CaF₆InV (space group P312, #149), neutral Ca interstitial, 27-atom host supercell | r²SCANh | computed HOMO-LUMO energy gap ΔE_HL: 0.175 eV | cell spin magnetic moment: 8 μ_B | largest atomic spin magnetic moment: 2.332 μ_B
ordered ReS₀.₅Te₁.₅ (space group P1̄, #2), P dopant on a S site, 1 out of 6 | HSE06+D3(BJ) | computed HOMO-LUMO energy gap ΔE_HL: 0.000 eV | computed largest E_g near the Fermi energy: 0.539 eV
CSi₁₀Sn (space group Pm, #6), neutral C vacancy, 48-atom host supercell | GGA-PBEsol | computed HOMO-LUMO energy gap ΔE_HL: 0.000 eV
Ga₂In₅PSb₆ (space group R3m, #160) | HSE06 hybrid DFT | computed HOMO-LUMO energy gap ΔE_HL: 0.105 eV